When Hf6SnSi [Pm-3] is calculated with PET-OMAD-S (machine-learned potential), the longitudinal sound velocity vl (polycrystalline) is 3.740 km/s, the polycrystalline transverse sound velocity is 1.936 km/s and the Debye temperature derived from elastic moduli is 237.6 K.
When InAl2P2Sb [Imm2] is calculated with PET-OMAD-S (machine-learned potential), the formation energy per atom is -0.3 eV/atom.
When Sc2Y2GaN5 [R-3m] is calculated with HSE06, the calculated VBM–CBM gap is 1.3 eV.
We ran B1WC on Mg5HgS4Se2 [P3m1] (-1.5% biaxial strain in the (11-20) plane) and found that its E_onset (α = 10 μm⁻¹) is 4.162 eV, its reflectance R at λ = 589 nm is 15.44 %, its refractive index at 589 nm is 2.294, its imaginary refractive index (589 nm) is 0.004, its refractive index at 193 nm is 2.944 and its imaginary refractive index (193 nm) is 0.859.
When C8H4As2 [P2_1/c] is calculated with rVV10, the hole conductivity effective mass (directional harmonic mean) is 1.096 m_e.
We ran PBEsol on CdPo [F-43m] and found that its VRH shear modulus G is 11.24 GPa, its E_Hill is 30.54 GPa, its elastic constant C11 is 44.80 GPa, its elastic constant C12 is 31.47 GPa, its elastic constant C44 is 15.95 GPa and its νH is 0.358.
When C26H16O2 [P2_1/c] (at 1 GPa) is calculated with r2SCAN+D3(BJ), the CBM effective mass is 1.20 m_e.
We ran r²SCAN on Fe4PtAl2 [R-3m] (at 2 GPa) and found that its mean density of states in a window of roughly ±0.2 eV centred on EF is 0.525 states/eV per atom, its near-EF spin polarization is -34.17 % and its largest atomic spin magnetic moment is 2.563 μB.
We ran r2SCAN50 on YSeCl [Pmmn] and found that its calculated VBM–CBM gap is 5.8 eV.
We ran LDA on WRu3CoSi5 [P4mm] (-1.2% biaxial strain in the (001) plane) and found that its calculated VBM–CBM gap is 0.0 eV.
When ZnBe4SeTe4 [Imm2] is calculated with PET-OMat-S (machine-learned potential) (remark: without LO-TO splitting), the ω_max(Γ) is 525 cm-1.
We ran HSE06 on RhPtAl2 [Fm-3m] and found that its formation energy per atom is -1.2 eV/atom.